monoclinic Ba$_{5}$YC$_{6}$ in #12, at the lattice parameters of Ba$_{5}$YO$_{6}$
functional: PBEsol
remark: doubtful
average distance from the C site to the atoms in its nearest-neighbour shell: 2.371 Å

cubic Hf$_{7}$Te in #225
functional: PBEsol
B$_{0}$: 115 GPa

orthorhombic FeCo$_{6}$Pd in #25
functional: RPA@PBEsol
remark: doubtful: it includes the strain energy of another functional's geometry
ΔH$_{f}$: 0.00 eV/atom

GeSi3 in P3m1
functional: r²SCAN
computed energy band gap: 0.54 eV

Sc2ZrPd in P4/mmm
functional: PET-OMAD-S (machine-learned potential)
ΔH$_{f}$: -0.45 eV/atom

tetragonal TiTaO$_{4}$ in #119, (001) in-plane biaxial strain of +0.8%
functional: MACE-MPA-0 (machine-learned potential)
E(ε) − E(0): 1.366 meV/atom
mean in-plane stress σ$_{∥}$ (positive = tensile): 2.184 GPa

rhombohedral CuAl$_{2}$Se$_{4}$ in #166
functional: MS1
computed energy band gap: 0.00 eV

orthorhombic Ge$_{2}$Si$_{3}$ in #74, (010) in-plane biaxial strain of +1%
functional: PBEsol
remark: doubtful: the gap is so narrow that the bands may be inverted
CBM effective mass: 0.18 m_0

LaPd4Zn in F-43m
functional: PBEsol
ΔH$_{f}$: -0.59 eV/atom

tetragonal Ag$_{2}$NiGeSe$_{4}$ in #82, ferromagnetic configuration
functional: OFR2
remark: doubtful: it includes the strain energy of another functional's geometry
ΔH$_{f}$: -0.17 eV/atom

trigonal FePtF$_{6}$ in #163, opposite spins on successive (0001) layers
functional: HSE06
net magnetization: 0.00 μ_B/atom

cubic LiZrIrSn in #216
functional: BLYP
CBM effective mass: 0.55 m_0

trigonal InAl$_{5}$P$_{2}$As$_{4}$ in #156, (0001) in-plane biaxial strain of -1.5%
functional: HLE17
remark: doubtful
CBM effective mass: 0.16 m_0

hexagonal Co$_{3}$N, ε$_{biax}$ = +1.6% in the (10$\bar{1}$0) plane, all other strains zero
functional: PBEsol+DMFT
computed energy band gap: 0.00 eV

orthorhombic MgHf$_{4}$TiNi$_{6}$ in #44, (001) in-plane biaxial strain of -0.5%
functional: r²SCAN
lattice parameter a: 4.351 Å
cell length b: 6.246 Å
lattice constant c: 13.32 Å
ρ: 10.44 g/cm^3
average nearest-neighbor distance: 2.585 Å
shortest center-to-vertex distance in the Ni coordination polyhedron: 2.502 Å

rhombohedral InGaMgSe$_{4}$ in #160
functional: HISS
CBM effective mass: 0.16 m_0